| Compound | Symmetry | System | Theory | Remark | Result |
|---|---|---|---|---|---|
| Rb2Ca2Cl5Br | No. 65 | - | rev-vdW-DF2 | doubtful | hole effective mass (harmonic mean over directions) 1.649 m_e |
| MoReS4 | - | free-standing 2D crystal, biaxially strained in plane by +1.6% | r2SCAN meta-GGA | - | average DOS within approximately ±0.2 eV of the Fermi level 0.555 states/eV per atom |
| Fe3CoTe4 | P-4m2 | +3% biaxial strain in the (001) plane, other dimensions held | rev-vdW-DF2 | - | magnetization M 0.60 μB per atom |
| As2S3 | - | free-standing 2D crystal | DFT (PBE) | - | mean 2D Young's modulus 35.89 N/m |
| KFeSe2 | No. 15 | - | DFT (PBEsol) | - | E_f -0.70 eV per atom |
| Mg2Cd3O5 | No. 44 | lattice fixed to that of Mg2Zn3O5 | DFT (PBEsol) | - | hole effective mass (harmonic mean over directions) 1.434 m_e |
| VMoN2 | No. 164 | +3% isotropic strain within the (0001) plane | DFT (PBEsol) | - | strain along the (0001) plane normal -1.399 % |
| ZrWTe8 | No. 89 | +2.4% axial strain in the [110] direction | PET-OMat-S (machine-learned potential) | - | volume 30.7 Å³ per atom |